{"formula": "BiGeTe3", "sg": "R-3", "case": "light: 638, lifetime: 1, gap: HSE06, bands: semilocal", "xc": "a photovoltaic cell's simulation (drift-diffusion, with HSE06's gap and AMSET on r²SCAN's bands)", "cell efficiency under the laser at 638 nm [%]": 1.16, "open-circuit voltage under the laser at 638 nm [V]": 0.06, "short-circuit current per watt under the laser at 638 nm [mA/W]": 515, "fill factor under the laser at 638 nm [%]": 35}
{"formula": "Bi3In2Se7I", "sg": "Pnma", "case": "light: 638, lifetime: 1, gap: HSE06, bands: semilocal, shift: 0.39", "xc": "a photovoltaic cell's simulation (drift-diffusion from r²SCAN+rVV10 and HSE06, with an input set by hand)", "remark": "with an input set by hand", "cell efficiency under the laser at 638 nm [%]": 10.7, "open-circuit voltage under the laser at 638 nm [V]": 1.23, "short-circuit current per watt under the laser at 638 nm [mA/W]": 145, "fill factor under the laser at 638 nm [%]": 60}
{"formula": "BiIn2Se4I", "sg": "Pnma", "xc": "a photovoltaic cell's simulation (drift-diffusion, with HSE06's gap and AMSET on r²SCAN's bands)", "cell efficiency under the laser at 638 nm [%]": 37.8, "fill factor under the laser at 638 nm [%]": 71, "short-circuit current per watt under the laser at 638 nm [mA/W]": 435, "open-circuit voltage under the laser at 638 nm [V]": 1.22}
{"formula": "CdBe4Te5", "sg": "I-4m2", "xc": "a photovoltaic cell's simulation (drift-diffusion, with HSE06's gap and AMSET on r²SCAN's bands)", "cell efficiency under the laser at 638 nm [%]": 0.00}
{"formula": "Zn2Sn2SbP3", "sg": "C2", "xc": "a photovoltaic cell's simulation (drift-diffusion, with HSE06's gap and AMSET on r²SCAN's bands)", "cell efficiency under the laser at 638 nm [%]": 25.7, "fill factor under the laser at 638 nm [%]": 78, "short-circuit current per watt under the laser at 638 nm [mA/W]": 511, "open-circuit voltage under the laser at 638 nm [V]": 0.65}
{"formula": "Cd4BeTe5", "sg": "I-4", "xc": "a photovoltaic cell's simulation (drift-diffusion, with HSE06's gap and AMSET on r²SCAN's bands)", "cell efficiency under the laser at 638 nm [%]": 53.2, "fill factor under the laser at 638 nm [%]": 82, "short-circuit current per watt under the laser at 638 nm [mA/W]": 501, "open-circuit voltage under the laser at 638 nm [V]": 1.29}